{"formula": "Sn2SSe", "sg": "R-3m", "case": "R-3m-ordered, unlike-pair fraction 25%", "xc": "PBEsol", "E − E(R-3m order, 12% unlike pairs) [meV atom⁻¹]": -0.016}